1. 4H-silicon carbide, phosphorus-nitrogen pair (P_C–N_C), 4H polytype, charge +1, spin 1/2, on the hexagonal site of C and the hexagonal site of C, about C1 symmetry, nucleus: Si with 2 C at 1.85 Å, 1 N at 1.88 Å and 1 P at 2.20 Å, with the most spin: PBEsol on HSE06 geometries (remark: sensitive to the k-mesh) local spin population from Voronoi analysis 0.183 electrons
2. AlAs (aluminum arsenide), hydrogen atom occupying an arsenic lattice site (H_As), 1×10²⁰ cm⁻³ defects in the +2 charge state, H displaced from the lattice site on relaxation, without phonon–carrier scattering: r2SCAN + T-matrix and Boltzmann transport (remark: this method missed its lab check on dopants that give free carriers; the defect's scattering is probably a little low) mean inverse phonon lifetime at 0.5 THz from defect-induced force-constant changes alone 0.088 ns⁻¹, mean inverse phonon lifetime at 1 THz from defect-induced force-constant changes alone 1.9 ns⁻¹, mean inverse phonon lifetime at 1.5 THz from defect-induced force-constant changes alone 22 ns⁻¹, mean inverse phonon lifetime at 2 THz from defect-induced force-constant changes alone 160 ns⁻¹, mean inverse phonon lifetime at 3 THz from defect-induced force-constant changes alone 100 ns⁻¹, mean inverse phonon lifetime at 4 THz from defect-induced force-constant changes alone 99 ns⁻¹
3. gas-phase dissociative ionization e⁻ + MoCl4(PMe3)2 → MoCl4(PMe3) + PMe3⁺ + 2 e⁻: ωB97M-V//ωB97X-D3(BJ) (remark: not checked against measurements) thermodynamic threshold (T = 0 K) 9.13 eV
4. nitrogen–iron neutral-atom pair in isolation, lowest state found, referenced to the free atoms: scalar-relativistic MP2 (remark: not checked against measurements) interaction potential at an internuclear distance of 0.9 Å 26.79 eV
5. W(110) under 1.5% of biaxial compression: PBEsol electron work function 4.96 eV
6. Ca-doped polar orthorhombic HfO₂ (Pca2₁) with Ca on 3.12% of cation sites and charge-compensating vacancies on 1.56% of O sites, ε = -1% (biaxial), (111) film, Hf₃₁CaO₆₃ SQS supercell, uniform P reversal along the tetragonal-mediated path: r2SCAN+rVV10 mean anion displacement relative to the cations 0.548 Å, effective charge of an anion over its travel -1.95 e
7. Hf (hafnium) [P6₃/mmc], O–vacancy complex: PBEsol on rescaled r2SCAN geometries (remark: not checked against measurements; a site further from the vacancy may bind it more) log10 of the vacancy concentration per host atom required to trap 50% of the O at 100 °C -1.5, log10 of the vacancy concentration per host atom required to trap 50% of the O at 400 °C -1.2, log10 of the vacancy concentration per host atom required to trap 50% of the O at 800 °C -1.0
8. gas-phase reaction Hf(N(CH3)2)4 + cyclo[NHSiH2NHSiH2] → Hf(NHSiH2NHSiH2N(CH3)2)(N(CH3)2)3, second reactant: a molecular model of a silazane ring of two Si; surface modeled: silicon nitride: transition-state theory with Eckart tunneling on r2SCAN-D4//ωB97X-D3(BJ) (remark: not checked against measurements; a structure keeps a stray imaginary mode; overstated, as the saddle lies below the reactants) log10 of the bimolecular rate constant in cm³/(molecule·s) at 100 °C (high-pressure limit) -9.6, log10 of the bimolecular rate constant in cm³/(molecule·s) at 200 °C (high-pressure limit) -10.1, log10 of the bimolecular rate constant in cm³/(molecule·s) at 300 °C (high-pressure limit) -11.1, log10 of the bimolecular rate constant in cm³/(molecule·s) at 400 °C (high-pressure limit) -11.9
9. InGaZnO₄ (IGZO) [P2/m], selenium atom occupying an oxygen lattice site (Se_O), ordered-cation cell, O site, neighbours 1 Ga + 3 In, d_avg = 2.15 Å, M = 1 μB (q = +3), M = 0 μB (q = +2), metastable at q = +2: HSE06 (remark: it has rearranged away from the named sites; one charge is never the lowest (negative U); an unsure charge correction; such values missed their lab check) E(q = +3, R_eq of q = +2) − E(q = +3, R_eq of q = +3) 0.95 eV, E(q = +2, R_eq of q = +3) − E(q = +2, R_eq of q = +2) 1.76 eV
10. Co-decorated (10-13)[1-210] symmetric tilt grain boundary in hcp Ru, solute in place of Ru, solute density per area 4.5 nm⁻²: r²SCAN minimum Co-Ru distance 2.46 Å, closest Co-Co approach 2.70 Å, Bader-analysis charge state of the cobalt solute (negative = electrons gained) 0.22 e, Δδ_n (normal expansion, relative to clean GB) -0.08 Å
11. Ta(NH₃)I₃ on N-terminated ε-TaN(10-11): optB88-vdW//rev-vdW-DF2 (remark: the same calculation in rev-vdW-DF2 missed its lab check; some starts fell apart, so it may be short-lived) formation energy taking Ta(s), HI(g), NH₃(g) and H₂(g) as the reference states -7.59 eV
12. hydroxylated monoclinic ZrO₂(-111) with 4.5 bridging OH/nm², reaction O-H* + GaMe3 → O-GaMe2* + CH4 (first ligand exchange), 1.33 nm² simulation cell: HSE06-D3(BJ)//r2SCAN+rVV10 (remark: r2SCAN+rVV10 missed its lab check on barriers) energy barrier measured from the adsorbed state 1.08 eV, transition state energy with respect to the isolated reactants -0.42 eV, reverse barrier height with respect to the products in their adsorbed state 0.98 eV
13. BN [F-43m], Y on B's site: r²SCAN Bader charge of the Y atom in charge state 0 1.87 e
14. Cu [Fm-3m], Cl on Cu's site at the extrinsic stacking fault on (111): PBEsol on r2SCAN geometries (remark: not checked against measurements) E_seg at the site nearest the fault plane, negative for binding -0.150 eV
15. aqueous Si–O scission in a Si(OSiH₃)F₂-OSiH₃ cluster used to model SiO₂ (H2O as the attacking species, ethylenediamine as the promoter), 3 extra explicit H2O, [etchant] = 1 M, associative pathway: r2SCAN-D4/SMD//B3LYP-D4 (remark: this method missed its lab check) Gibbs free energy of the reactant complex relative to the separated reactants at 25 °C 25.5 kJ mol⁻¹, first transition-state free energy referenced to the reactants at infinite separation (silicon–oxygen bond formation, 25 °C) 35.6 kJ mol⁻¹, G(first intermediate, adduct) − G(separated reactants) at 25 °C 16.0 kJ mol⁻¹, Gibbs energy ΔG at 25 °C of transition state 2 (2 hydrogen transfers) referenced to infinitely separated reactants 6.3 kJ mol⁻¹, G(INT2, adduct) − G(separated reactants) at 25 °C -34.8 kJ mol⁻¹, free energy of adduct intermediate IM3 with respect to the isolated reactants at 25 °C -21.1 kJ mol⁻¹
16. Si–N bond rupture upon H₃PO₄ attack on the silicon nitride model compound Si(NH₂)₃-NH₂ in aqueous media, 3 extra explicit H2O, [etchant] = 1 M, associative pathway: r2SCAN-D4/SMD//B3LYP-D4 (remark: this method missed its lab check) Gibbs free energy of the reactant complex relative to the separated reactants at 25 °C -25.7 kJ mol⁻¹, free energy of TS1 (Si–O formation with H transfer) relative to the isolated reactants at 25 °C -5.8 kJ mol⁻¹, G(first intermediate, adduct) − G(separated reactants) at 25 °C -93.6 kJ mol⁻¹, G(INT2, adduct) − G(separated reactants) at 25 °C -93.3 kJ mol⁻¹, Gibbs energy ΔG at 25 °C of transition state 2 (2 hydrogen transfers) referenced to infinitely separated reactants -73.8 kJ mol⁻¹, free energy of adduct intermediate IM3 with respect to the isolated reactants at 25 °C -78.7 kJ mol⁻¹